Computed values

At the r²SCAN with HSE06 band edges level, a Fe_i center in tetragonal ZrO2 (remark: further charges may be stable) shows a transition level above valence band (+1/0) of 4.83 eV and a transition level below conduction band (+1/0) of 0.88 eV. At the HSE06 level, a N_Se center in SnAg2BaSe4 (space group I222, orthorhombic) shows a transition level above valence band (0/-1) of 0.03 eV and a transition level below conduction band (0/-1) of 0.83 eV. According to r2SCAN, the PdRhMg4 (100) surface (space group P4/mmm, tetragonal) (terminated by Mg2Rh over Mg2Pd and, on the other side, terminated by Mg2Pd over Mg2Rh) has a mean surface energy of 1.47 J/m² and a mean tensile surface stress averaged over directions of 1.4 N/m. According to r²SCAN+rVV10, the SnBiBS4 (100) surface (space group P21, monoclinic) (terminated by a half-occupied layer of S over B, from the bulk band edges) has an ionization potential of 5.84 eV.